Computed values

Formula	Symmetry	Method	Theoretical direct bandgap Eg,dir (G0W0 with SOC) [eV]	Theoretical offset of the smallest direct gap above the band gap in G0W0 with SOC [eV]
Ca3Al3N5	P-1, No. 2	G₀W₀@r2SCAN	4.41	0.11
Rb6AlSb3	P2_1/m, No. 11	G₀W₀@r2SCAN (with r2SCAN's spin-orbit coupling added)	1.43	0.10
ZnInAsTe	R3m, No. 160	G₀W₀@r2SCAN (with r2SCAN's spin-orbit coupling added)	0.94	0.00
Ba4P2O	Cmce, No. 64	G₀W₀@r2SCAN (with r2SCAN's spin-orbit coupling added)	1.85	0.00
SrZnSe2	I-42d, No. 122	G₀W₀@r2SCAN (with r2SCAN's spin-orbit coupling added)	2.66	0.00
Zn3Se2S	Cc	G₀W₀@r2SCAN (with r2SCAN's spin-orbit coupling added)	2.92	0.00
NaInBr4	P2_12_12_1, No. 19	G₀W₀@r2SCAN (with r2SCAN's spin-orbit coupling added)	5.10	0.00
β-SnSe	Cmcm	G₀W₀@r2SCAN (with r2SCAN's spin-orbit coupling added)	0.84	0.21
Mg2HgSe3	Cmc2_1, No. 36	G₀W₀@r2SCAN (with r2SCAN's spin-orbit coupling added)	2.76	0.00
Lu2ZrO5	C2/c, No. 15	G₀W₀@r2SCAN (with r2SCAN's spin-orbit coupling added)	6.52	0.09
PbLa2Te4	I-42d	G₀W₀@r2SCAN (with r2SCAN's spin-orbit coupling added)	1.51	0.00
Ba2ZnTeO6	Fm-3m, No. 225	G₀W₀@r2SCAN (with r2SCAN's spin-orbit coupling added)	3.17	0.00
Bi4GeS7	P-3m1, No. 164	G₀W₀@r2SCAN (with r2SCAN's spin-orbit coupling added)	0.75	0.03
Sr3(BO3)2	R-3c	G₀W₀@r2SCAN (with r2SCAN's spin-orbit coupling added)	7.41	0.03
ordered Cd0.2Zn0.8Te	I-4, No. 82	G₀W₀@r2SCAN (with r2SCAN's spin-orbit coupling added)	2.09	0.00
CdSnAsP	Cc, No. 9	G₀W₀@r2SCAN (with r2SCAN's spin-orbit coupling added)	0.61	0.00
beta-Al2TiO5	Cmcm, No. 63	G₀W₀@r2SCAN	5.96	0.23
dolomite-type MgSn(BO3)2	-	G₀W₀@r2SCAN (with r2SCAN's spin-orbit coupling added)	7.09	0.07
AgCd2AlSe4	I-42m, No. 121	G₀W₀@r2SCAN (with r2SCAN's spin-orbit coupling added)	2.00	0.00
MgAl2SiN4	Pmn2_1, No. 31	G₀W₀@r2SCAN	6.56	0.16
ordered CdTe0.75S0.25	Pmm2, No. 25	G₀W₀@r2SCAN (with r2SCAN's spin-orbit coupling added)	1.38	0.00
Sr2Zn2As3	C2/m, No. 12	G₀W₀@r2SCAN (with r2SCAN's spin-orbit coupling added)	0.86	0.06
PbCl2-type BaBrCl	-	G₀W₀@r2SCAN (with r2SCAN's spin-orbit coupling added)	7.43	0.00
MgHfN2	I41/amd	G₀W₀@r2SCAN (with r2SCAN's spin-orbit coupling added)	1.86	0.00